First-principles data

1. AlCl₃ adsorbed on α-cristobalite SiO₂(101) with 4.9 × 10¹⁴ single silanols per cm², coverage 0.61 per nm², intact: rev-vdW-DF2//r2SCAN+rVV10 (remark: the same calculation in r2SCAN+rVV10 missed its lab check) adsorption energy (against half a free Al2Cl6 molecule) -0.89 eV
2. gas-phase silylation Ti(N(CH3)2)2Cl2 + SiH4 → Ti(N(CH3)2)2(SiH3)Cl + HCl: transition-state theory with Eckart tunneling on ωB97M-V//ωB97X-D3(BJ) (remark: not checked against measurements) log10 of the reaction probability per collision (100 °C, high-pressure limit) -32.3, log10 of the reaction probability per collision (200 °C, high-pressure limit) -26.4, log10 of the reaction probability per collision (300 °C, high-pressure limit) -22.5, log10 of the reaction probability per collision (400 °C, high-pressure limit) -19.7